Simulation summary

With DFT (r2SCAN), we obtain for Ag2BaS2 in P-3m1 a compression modulus of 56 GPa.